First-principles data

1. LuNi4P2(001) [P4_2/mnm, no. 136], 5.3 Å thick film: DFT (r2SCAN) (remark: doubtful: it includes the strain energy of another functional's geometry) surface energy γ 2.03 J/m²
2. CuAl4(001) [I4/m, no. 87], 7.9 Å thick film: DFT (PBEsol) surface energy γ 1.07 J/m²
3. In4AlP3Sb2 [Cm], Sn substituting for Sb (next to 3 Al and 1 In), 1 in 6: DFT (PBEsol) substitutional energy 0.99 eV
4. zinc-blende GaP [F-43m], (110) surface, 11.7 Å film: PBE0@PBE calculated lowest direct band-gap energy E_dir 3.162 eV [measured: bulk GaP (F-43m): smallest direct gap 2.78 eV (298 K, at zone centre)]
5. orthorhombic PtSi(100) [Pnma, no. 62], 5.6 Å thick film: DFT (PBEsol) E_vac − E_F 5.16 eV [measured: PtSi (Pnma): work function 4.97 eV]
6. NbMo2ReS8 [Pmm2]: rev-vdW-DF2 mean atomic volume 17.8 Å3/atom
7. PtNiSi2 [Pmn2_1, no. 31], Co_Ni, 1 of 8 replaced: DFT (PBE) substitutional energy -0.20 eV
8. InAlN2 [Pmc2_1, no. 26]: PBEsol+D3 calculated widest band gap in the vicinity of the Fermi level 1.213 eV, calculated highest occupied to lowest unoccupied eigenvalue gap 1.213 eV [measured: Al0.5In0.5N (alloy, wurtzite, P63mc): optical gap 2.56 eV (film, sputtered on sapphire, degenerate n-type 10^20-10^21 cm-3, Burstein-Moss shifted)]
9. WAs [I41md]: DFT-LDA ΔH_f 0.10 eV/atom
10. Mg2CdO3(10-10) [P-3m1, no. 164], 7.9 Å thick film: DFT-LDA surface energy γ 2.64 J/m²
11. HfZr2GeO8 [Pmmm, no. 47]: DFT (PBEsol) average electron effective mass 0.37 mₑ
12. Cd2SeTe [P3m1, no. 156]: DFT (PBE) cell length a 4.536 Å, c-axis lattice parameter 22.20 Å
13. Hf3ZrC2N2 [I4/mmm], neutral Hf vacancy (next to 2 C and 4 N), 32-atom cell, from the pure elements: PET-OMat-S (machine-learned potential) formation energy E_f 4.47 eV
14. Y2CdP2Br2 [R3m, no. 160]: DFT (PBEsol) ΔH_f -1.21 eV/atom
15. wurtzite InN(11-20) [P6_3mc, no. 186], 5.4 Å thick film: DFT (PBE) average nearest-neighbor distance ⟨d_NN⟩ 2.110 Å, height difference between the highest and lowest nuclei in the film 3.668 Å, minimum distance between any two atoms 2.082 Å
16. rocksalt YAs: DFT (r2SCAN) cell length a 5.825 Å, mass density 5.506 g/cm³, average nearest-neighbor distance ⟨d_NN⟩ 2.912 Å, minimum distance between any two atoms 2.912 Å [measured: a = 5.786 Å (NaCl type), density 5.59 g/cm³ (298 K)]